DFT results

| compound | system | method | remark | net spin on the atom (in its Voronoi cell) [electrons] | net s spin on the atom (in its PAW sphere) [electrons] | net p spin on the atom (in its PAW sphere) [electrons] | net d spin on the atom (in its PAW sphere) [electrons] |
|---|---|---|---|---|---|---|---|
| diamond cubic Si | Rh at a substitutional site, charge 0, spin 1/2, about C3v symmetry, nucleus: Si with 4 Si at 2.35 to 2.36 Å, 6.06 Å from the atom with the most spin, mean of 3 alike | HSE06 | sensitive to the k-mesh | 0.039 | 0.004 | 0.014 | 0.001 |